HSE run on alpha-aluminum(III) oxide (space group R3̄c), vacancy on the Al sublattice, charge 0, spin 3/2, about C3 symmetry, nucleus: Al with 6 O at 1.76 to 2.08 Å, 1.94 Å from the atom with the most spin, mean of 3 alike (remark: the ground state is unsure; the isotropic part lacks core polarization) finished: smallest-magnitude principal value of the ²⁷Al hyperfine tensor = -4.54 MHz, aluminum-27 A-tensor principal value ranked second by magnitude = -5.78 MHz, principal ²⁷Al hyperfine coupling of largest magnitude = -6.00 MHz